First-principles data

[r2SCAN] Ti substituting for Al at the Σ9 (221)[1-10] symmetric tilt grain boundary in CsCl-type NiAl, 4.06 solute atoms per nm² (remark: a lower structure may exist): minimum Ti-Ni internuclear distance = 2.44 angstrom, minimum Ti-Al internuclear distance = 2.71 angstrom, QTAIM (Bader) atomic charge of the Ti solute = 1.36 e, expansion normal to the boundary relative to the clean boundary = -0.03 angstrom